Computed values

Formula; Symmetry; Case; Functional; Distance from the Mo atom to its nearest neighbour, S (charge +3) [Å]; Distance from the Mo atom to its nearest neighbour, S (charge +2) [Å]; Distance from the Mo atom to its nearest neighbour, Ge (charge 0) [Å]; Distance from the Mo atom to its nearest neighbour, S (charge -1) [Å]; Distance from the Mo atom to its nearest neighbour, Ge (charge -2) [Å]
triclinic ordered GeSe₀.₇₅S₀.₂₅; P1̄, triclinic; Mo interstitial defect (Moᵢ), atomically ordered alloy; DD-RSH-CAM; 2.42; 2.42; 2.38; 2.38; 2.47